Crystal; Space group; Theory; Result
MgSnPAs; I212121; HSE06; theoretical band gap 1.69 eV
Ba3Cu2O5; Immm; CHGNet 0.3.0 (machine-learned potential); softest optical mode frequency at q = 0 (negative if unstable) 39.94 1/cm